Computed values

r²SCAN predicts that an O atom (bonded to 3 In; 3.35 Å from the defect) at interstitial H (charge -1; as a hydroxyl; nearest metals Ga at 2.3 Å, Ga at 2.8 Å, In at 3.3 Å, In at 3.3 Å and In at 3.6 Å) in a-InGaZnO<sub>4</sub> obtained at a quenching rate of 270 K ps⁻¹ (remark: such values missed their lab check; a learned potential made the glass; metals trap two of the electrons, and in HSE06 such forms are almost never as stable as charge +1) has a ¹⁷O quadrupolar coupling constant C_Q of 4.54 MHz and an asymmetry η<sub>Q</sub> of the quadrupole coupling tensor of 0.53.